DFT results

We ran DFT (r2SCAN) on AlCo (No. 221) (pulled along [111] under a steady isostatic pressure of 4 GPa, otherwise free to deform, stress and strain zeroed after pressurization) (remark: run without spin, though a magnetic state lies lower at the highest stress) and found that its strain enthalpy (at 30% tensile strain) is 536.4 meV/atom and its strain enthalpy (at 32.5% tensile strain) is 590.7 meV/atom.

When AlAs (No. 216) (sheared along [11$\bar{2}$] on the (111) plane with hydrostatic pressure held at 4 GPa, remaining stresses relaxed, stress and strain referenced to the hydrostatically compressed crystal) is calculated with DFT (r2SCAN), the strain enthalpy (at 42% shear strain) is 246.9 meV/atom and the strain enthalpy (at 45.5% shear strain) is 274.2 meV/atom.

When NbN (Fm-3m) (under a constant hydrostatic pressure of 4 GPa, in tension along [100], other stresses relaxed, stress and strain counted from the hydrostatic state) is calculated with DFT (r2SCAN) (remark: in r2SCAN the structure is unstable, or nearly so, even before it's strained), the strain enthalpy (at 1% tensile strain) is 2.2 meV/atom, the strain enthalpy (at 2.5% tensile strain) is 12.5 meV/atom, the strain enthalpy (at 5% tensile strain) is 44.0 meV/atom, the strain enthalpy (at 7.5% tensile strain) is 87.1 meV/atom, the strain enthalpy (at 10% tensile strain) is 136.4 meV/atom and the strain enthalpy (at 12.5% tensile strain) is 188.8 meV/atom.

We ran DFT (r2SCAN) on ScAl$_3$ (No. 221) (L1_2 structure, at 2 GPa hydrostatic tension, uniaxial tension along [111], other stresses relaxed, stress and strain measured from the hydrostatically stretched state) and found that its strain enthalpy (at 15% tensile strain) is 143.8 meV/atom, its strain enthalpy (at 17.5% tensile strain) is 181.1 meV/atom, its strain enthalpy (at 20% tensile strain) is 218.5 meV/atom and its strain enthalpy (at 22.5% tensile strain) is 255.5 meV/atom.

We ran DFT (r2SCAN) on Al$_2$Pt (No. 225) (CaF2-type, uniaxial tensile stress along [100] superimposed on a fixed hydrostatic pressure of 8 GPa, other stresses relaxed, stress and strain measured from the pressurized state) (remark: past the first instability in r2SCAN) and found that its strain enthalpy (at 10% tensile strain) is 43.6 meV/atom, its strain enthalpy (at 12.5% tensile strain) is 65.2 meV/atom, its strain enthalpy (at 15% tensile strain) is 90.8 meV/atom, its strain enthalpy (at 17.5% tensile strain) is 120.8 meV/atom, its strain enthalpy (at 20% tensile strain) is 155.3 meV/atom and its strain enthalpy (at 22.5% tensile strain) is 195.3 meV/atom.

We ran DFT (r2SCAN) on RuSi (No. 221) ((110)[001] shear superimposed on a constant hydrostatic tensile stress of 2 GPa, other stress components relaxed, stress and strain relative to the hydrostatic state) (remark: past the first instability in r2SCAN) and found that its strain enthalpy (at 14% shear strain) is 65.5 meV/atom, its strain enthalpy (at 17.5% shear strain) is 101.4 meV/atom, its strain enthalpy (at 21% shear strain) is 141.5 meV/atom, its strain enthalpy (at 24.5% shear strain) is 183.4 meV/atom, its strain enthalpy (at 28% shear strain) is 225.6 meV/atom and its strain enthalpy (at 31.5% shear strain) is 267.5 meV/atom.

When Al$_3$Ta (No. 139) (TiAl3-type (D022) structure, pulled in tension along [001] under a constant hydrostatic pressure of 4 GPa, other stresses allowed to relax, with stress and strain zeroed at the pressurized state) is calculated with DFT (r2SCAN) (remark: past the first instability in r2SCAN), the strain enthalpy (at 17.5% tensile strain) is 334.0 meV/atom, the strain enthalpy (at 20% tensile strain) is 414.9 meV/atom, the strain enthalpy (at 22.5% tensile strain) is 498.7 meV/atom, the strain enthalpy (at 25% tensile strain) is 583.9 meV/atom, the strain enthalpy (at 27.5% tensile strain) is 669.4 meV/atom and the strain enthalpy (at 30% tensile strain) is 754.2 meV/atom.